Calculated properties

- ScAlNb2O8 in Cm: DFT-HSE06 length of lattice vector a 12.47 Å, lattice constant b 3.832 Å, cell parameter along the c axis 6.653 Å
- CsRbK2Cl4 in P2/m, neutral Cl interstitial, 32-atom cell, from the pure elements: DFT-PBEsol E_f 0.92 eV
- MgScNi4 in F-43m, Zn substituting for Ni, 1 in 16: DFT-r2SCAN substitutional energy -0.04 eV
- Al5P2AsSb2 in R3m, (11-20) surface, 6.1 Å thin film: GAM ionisation energy 4.95 eV